Computed values

[r2SCAN meta-GGA] Re/Si (110): interface energy = 0.939 J/m²
[r2SCAN meta-GGA] Pd₂Si/Ga₂AsSb (001): interface energy = 0.726 J/m²
[r2SCAN meta-GGA] Zr/AlGaSb₂ (110): interface energy = -0.527 J/m²
[r2SCAN meta-GGA] Er₅Si₃/Si (111): interface energy = 0.700 J/m²